Computed values

crystal; space group; system; functional; remark; result
Rh2GaAs; Pmc2_1; -; PBEsol; -; lowest optical phonon at the zone centre (negative if imaginary) 87.46 cm⁻¹
Ni5Cu2; Immm; -; EAM (force field); -; lowest optical phonon at the zone centre (negative if imaginary) 81.69 cm⁻¹
ScPt2Cu; P4/mmm; -; PET-OMAD-S (machine-learned potential); -; lowest optical phonon at the zone centre (negative if imaginary) 114.0 cm⁻¹
CoFe8Ni3; P2/m; -; EAM (force field); -; lowest optical phonon at the zone centre (negative if imaginary) 91.78 cm⁻¹
PbGeAs2; P-4m2; -; vdW-DF; doubtful: it relaxed to a cell whose proportions differ from the given one's by over 8%; lowest optical phonon at the zone centre (negative if imaginary) 34.17 cm⁻¹
CdHfNbC; P2/m; -; MACE-MPA-0 (machine-learned potential); -; lowest optical phonon at the zone centre (negative if imaginary) 62.10 cm⁻¹
MgTi3Fe4; R-3m; -; SevenNet-0 (machine-learned potential); -; lowest optical phonon at the zone centre (negative if imaginary) 104.3 cm⁻¹
Sr2AuP; R3m; -; N12; -; lowest optical phonon at the zone centre (negative if imaginary) 54.18 cm⁻¹
InBAsSb; P4/mmm; -; optB88-vdW; -; lowest optical phonon at the zone centre (negative if imaginary) -313.1 cm⁻¹
GeCO4; I-4; -; MACE-MPA-0 (machine-learned potential); -; lowest optical phonon at the zone centre (negative if imaginary) 174.3 cm⁻¹
Zr4Ga3Al; Pmm2; -; PET-OMat-S (machine-learned potential); -; lowest optical phonon at the zone centre (negative if imaginary) 60.05 cm⁻¹
Hf3ZrS7Se; P3m1; -; PET-OMat-S+D3(BJ) (machine-learned potential); -; lowest optical phonon at the zone centre (negative if imaginary) 18.94 cm⁻¹
Co4Cu5Ni; P2/m; -; EAM (force field); -; lowest optical phonon at the zone centre (negative if imaginary) 73.39 cm⁻¹
LaLuMn2Al6; Fm-3m; -; r²SCAN; -; lowest optical phonon at the zone centre (negative if imaginary) -27.35 cm⁻¹
BaAgCuPb2; P4/nmm; -; HSE06; -; lowest optical phonon at the zone centre (negative if imaginary) 20.74 cm⁻¹
Hf4Pt3Co; Pm; -; SevenNet-0 (machine-learned potential); -; lowest optical phonon at the zone centre (negative if imaginary) 38.71 cm⁻¹
HfIrSn; F-43m; -; PET-OMat-S (machine-learned potential); -; lowest optical phonon at the zone centre (negative if imaginary) 121.1 cm⁻¹
La2AgAuSn4; Amm2; -; PBEsol; -; lowest optical phonon at the zone centre (negative if imaginary) 37.77 cm⁻¹
Ta5CoSi2; P-4m2; -; HSE06; -; lowest optical phonon at the zone centre (negative if imaginary) 93.96 cm⁻¹
CoRh3Bi4S4; R3; -; PET-OMat-S (machine-learned potential); -; lowest optical phonon at the zone centre (negative if imaginary) 74.38 cm⁻¹
Ni4AuSn; C2/m; -; SevenNet-0 (machine-learned potential); -; lowest optical phonon at the zone centre (negative if imaginary) 60.02 cm⁻¹
RuGa2; P4/mmm; -; MACE-MPA-0 (machine-learned potential); -; lowest optical phonon at the zone centre (negative if imaginary) 121.1 cm⁻¹
Pb3S2Te; P6_3mc; -; PBEsol; -; "lowest optical phonon at the zone centre (negative if imaginary) 13.75 cm⁻¹; mean electronic relative permittivity 9.893; long-wavelength refractive index (mean over directions) 3.145"
InAl2; P-3m1; -1% biaxial strain in the (0001) plane; WC; -; lowest optical phonon at the zone centre (negative if imaginary) 37.93 cm⁻¹